Computed values

| compound | symmetry | theory | result |
|---|---|---|---|
| Ca7Tl2PbN2 | Cmmm | r2SCAN | principal EFG component V_zz at the Pb site -5.85 ×10²¹ V/m²; η_Q(Pb) 0.40; principal EFG component V_zz at the N site -0.51 ×10²¹ V/m²; η_Q(N) 0.86; absolute value of eQV_zz/h at the nitrogen nucleus 0.252 MHz; highest N NQR frequency 0.243 MHz |
| tetragonal Ca₂CuZn₄Si₃ (calcium copper zinc silicide) | P-4m2, No. 115 | r2SCAN | principal EFG component V_zz at the Ca site -1.25 ×10²¹ V/m²; η_Q(Ca) 0.84; absolute value of eQV_zz/h at the calcium nucleus 1.23 MHz; highest Ca NQR frequency 0.244 MHz; principal EFG component V_zz at the Cu site -1.75 ×10²¹ V/m²; η_Q(Cu) 0.00 |